Simulation summary

CO overlayer on Ni(111), supercell area of 0.85 nm²; r2SCAN+rVV10//rev-vdW-DF2 (remark: not checked against measurements; a forced packing, past saturation); mean adsorption energy (per adsorbate, negative for favorable adsorption) at a surface density of 15.3 nm⁻² -1.53 eV
substitutional nitrogen impurity (N_O) in amorphous Ga2O3; HISS (remark: a learned potential made the glass; not checked against measurements, and a related check on crystals missed; a single hole may be bound too weakly); SD of the (+1/0) CTL over sites 0.54 eV; SD of the (0/-1) CTL over sites 0.20 eV; width (standard deviation) of the distribution over sites of VBM-referenced (+1/0) transition levels 0.56 eV; width (standard deviation) of the distribution over sites of VBM-referenced (0/-1) transition levels 0.22 eV
low-density amorphous InGaZnO4 (5.53 g/cm³), O atom (bonded to 3 In and 1 Zn; 3.35 Å from the defect) at an O vacancy holding one H (charge +1; as H on metal; the missing O was bonded to 1 Ga and 2 Zn; nearest metals Ga at 1.7 Å, Zn at 2.0 Å, Ga at 3.0 Å, Zn at 3.1 Å and Ga at 3.7 Å); LAK on r2SCAN geometries (remark: such values missed their lab check; a learned potential made the glass); ¹⁷O quadrupole coupling constant (C_Q) -2.44 MHz
bare TiN(100), reaction toluidine → C7H8N* + H* (by N-H scission, with the H going to the surface's N; toluidine = p-toluidine), 1.16 nm² cell, gas at 10 Pa; transition-state theory on optB88-vdW//r2SCAN+rVV10 (remark: r2SCAN+rVV10 missed its lab check on sticking probabilities; with estimated vibrations); log10[k(250 °C)/s⁻¹] for the adsorbed precursor state reacting 5.4
MgAlSi (Pnma), (100) top surface, current along [010], single crystal with fully diffuse surfaces; r2SCAN + a Boltzmann size-effect model (remark: not checked against measurements; its bulk resistivity comes from a calculation that missed its lab check); resistivity at 295 K for a film thickness of 5 nm 12.6 μΩ-cm; resistivity at 295 K for a film thickness of 10 nm 10.5 μΩ-cm; resistivity at 295 K for a film thickness of 20 nm 9.32 μΩ-cm
4H-SiC (P63mc), B on C's site, 4H polytype, charge +1, spin 1, on the quasi-cubic site of C, about Cs symmetry, nucleus: Si with 3 C at 1.88 to 1.89 Å and 1 B at 1.93 Å, 1.93 Å from the atom with the most spin; DD-PBE0 on HSE06 geometries (remark: the ground state is unsure); Voronoi atomic spin population ρ 0.004 electrons
isolated Ag adatom on one pseudomorphic Ag layer grown on W(110); PBEsol (remark: not checked against measurements; the clean slab's structure differs between functionals; the added element's arrangement is assumed); adatom migration barrier for hopping in the most favourable direction 0.250 eV
amorphous Al2O3 with 7.2 OH per nm², surface Al atom (bonded to 5 O, and to N of the adsorbate; 1.8 Å below the adsorbate-free surface's top heavy atom) beside intact adsorbed SiH2(NMe2)2, coverage 0.90 per nm²; HSE06 ΔSCF on r2SCAN+rVV10 geometries (remark: its lab check passed, but had no case like this; one small patch, and a learned potential made the glass; the surface is metastable, as it has a lower form; its calibration, in a metal, may not carry over); Al 2p3/2 core-level binding energy (CLBE, from the surface's pre-adsorption vacuum level, aligned to one measured peak) 79.76 eV
CoSi2 (Fm-3m), free-standing 1.53 nm thick (111) film, 15 atomic layers, both faces Si-terminated and cut 0.77 Å above the next Co layer, 300 K, current along [1-21]; r2SCAN (remark: not checked against measurements); ballistic conductance per width G/W at -0.2 eV relative to the Fermi level 16.6 G₀/nm; ballistic conductance per width G/W at -0.1 eV relative to the Fermi level 15.8 G₀/nm; ballistic conductance per width G/W at +0.1 eV relative to the Fermi level 15.2 G₀/nm; ballistic conductance per width G/W at +0.2 eV relative to the Fermi level 13.5 G₀/nm
clean InN(10-10), reaction Ge (adatom) + In (top layer) → Ge (top layer) + In (adatom) (incorporation of an adatom), 1.61 nm² cell; r2SCAN+rVV10 (remark: includes a rearrangement of the surface); average bond length between the Ge adatom and the host atoms 2.33 Å; mean bond length ⟨d(Ge–host)⟩ for Ge in the first surface layer 2.24 Å
ZrN (Fm-3m, no. 225), freestanding 0.65-nm-thick (110)-oriented thin film, 4 ML thick; r2SCAN (remark: magnetic here, unlike the bulk, perhaps spuriously); relaxed interlayer spacing d_1,2 (layers numbered from the top) 1.482 Å; relaxed interlayer spacing d_2,3 (layers numbered from the top) 1.729 Å; relaxed interlayer spacing d_3,4 (layers numbered from the top) 1.482 Å
Cl vacancy (V_Cl) in an unsupported BiOCl monolayer; r2SCAN+rVV10 (remark: one charge is never the lowest in HSE06 (negative U); such values missed their lab check); charge-state transition level (+/0) referenced to the VBM 3.09 eV; charge-state transition level (+/0) under the CBM 0.11 eV; position of the +1/0 defect transition level relative to E_vac -4.62 eV; charge-state transition level (0/-) referenced to the VBM 2.82 eV; charge-state transition level (0/-) under the CBM 0.37 eV; position of the 0/-1 defect transition level relative to E_vac -4.89 eV
gaseous HfCl4(CO); PBE0-D3(BJ); smallest Hf-Cl interatomic distance, central atom to ligand 2.313 Å; upper end of the range of central Hf to ligand Cl distances 2.329 Å; d(Hf-C), centre to ligand 2.542 Å; intrinsic atomic orbital charge on the central Hf 1.16 e; q_Bader(Hf), central atom 2.45 e
a-In–Ga–Zn–O with cation ratio In:Ga:Zn = 2:2:1, O atom (bonded to 2 In, 1 Ga and 1 Zn at 1.92 to 2.37 Å), defect-free quenched configuration #7; LAK on r2SCAN geometries (remark: such values missed their lab check; a learned potential made the glass); ¹⁷O quadrupole coupling constant (C_Q) 3.34 MHz
second intermediate in the aqueous cleavage of the Ge-O bond of GeCl2(OH)-OGeH3 (a cluster model of GeO2) by F⁻, 3 further explicit waters, etchant at 1 mol/L, associative path; at this point: adduct; B3LYP-D4/C-PCM; distance between the central Ge and the leaving O 1.835 Å; new-bond length d(Ge–F) 1.845 Å; angle between the newly formed bond and the leaving-group bond 91 degrees
(111) facet of MgO, hydroxylated to 13.1 bridging OH per nm², C atom (in C6H6N; bonded to N and 2 C) of the adsorbed product of the step OH* + aniline → NHPh* + H2O, areal coverage of 1.09 per square nanometer; r2SCAN ΔSCF on r2SCAN+rVV10 geometries (remark: not checked against measurements; the product may have lower forms); ΔEB(C 1s) relative to C bound to N and 2 C in aniline(g) -2.92 eV; initial-state part of the C 1s shift (relative to C bonded to N and 2 C in gaseous aniline) -1.77 eV; final-state (screening) part of the C 1s shift (relative to C bonded to N and 2 C in gaseous aniline) -1.15 eV
polar orthorhombic (Pca21) Hf0.5Zr0.5O2 with Al on 12.5% of the cation sites and Ta on 12.5% of the cation sites, stress-free, one quasi-random Hf12Zr12Al4Ta4O64 cell; LDA; mean static relative permittivity at constant strain 24.2; static dielectric constant for E ∥ a (long axis), clamped cell 19.8; static dielectric constant along b at fixed strain 26.4; ε33^S (static, polar axis c) 26.4
gas-phase dissociative ionization e⁻ + Mo(NtBu)2(OH) → Mo(NtBu)2 + OH⁺ + 2 e⁻; PBE0-D3(BJ)//ωB97X-D3(BJ) (remark: not checked against measurements; a ground state's spin is unsure); thermochemical onset at 0 K 17.67 eV
ZrSi2 (Cmcm, no. 63), point defect Ge_Si, Si 4c site with nearest-neighbor Si at 2.60 Å; RPBE + defect scattering theory (remark: not checked against measurements); orientationally averaged specific residual resistivity (dilute limit) 0.394 μΩ cm per at.%
unsupported 8-cation-layer (011) slab cleaved from ferroelectric o-ZrO2 (Pca21), polar axis ∥ c, 1 (3 O → 2 N)/38 Å² per face; r2SCAN+rVV10 (remark: not checked against measurements; it may have no barrier to the lower form; only metastable); average bond length in cation layer 1 from the positive polar surface 2.082 Å; average bond length in cation layer 2 from the positive polar surface 2.176 Å; average bond length in cation layer 3 from the positive polar surface 2.164 Å; average bond length in cation layer 4 from the positive polar surface 2.134 Å; average bond length in cation layer 5 from the positive polar surface 2.132 Å; average bond length in cation layer 6 from the positive polar surface 2.152 Å
C6H6 adsorbed on C49 TiSi2(021) with Si termination (a < c < b setting); rev-vdW-DF2; ΔE_ZPE upon adsorption 0.02 eV; net charge of the adsorbed species by Bader analysis 0.03 e; adsorption-induced work function change at a coverage of one adsorbate per 1.36 nm² -0.30 eV; harmonic ν_max of the adsorbate 3098 cm-1
the gas-phase reaction SiHCl3 → SiCl3 + H; a collision-limit estimate on ωB97M(2)//PBE0-D3(BJ) (remark: not checked against measurements); upper bound on log10(k∞/s⁻¹) at 200 °C -25.9; upper bound on log10(k∞/s⁻¹) at 300 °C -18.5; upper bound on log10(k∞/s⁻¹) at 400 °C -13.2
low-density SiO2 glass, reaction Si-O + HF → Si-F + H-O of one molecule with one Si-O bond, lowest located in a site search for this bond type; rev-vdW-DF2 on r2SCAN+rVV10 geometries (remark: the same calculation in r2SCAN+rVV10 missed its lab check on reaction energies; the glass is a bond-switching model); reaction energy relative to the gas-phase molecule and the pristine glass (negative = exothermic) -0.69 eV
CoSi (P213, no. 198), point defect Cl_Si; r2SCAN; relaxation volume in a 216-site supercell 7.0 Å^3; separation between the defect atom and its nearest Co neighbour 2.16 Å; off-center displacement of the Cl defect atom 0.28 Å; QTAIM charge of the Cl defect atom -0.56 e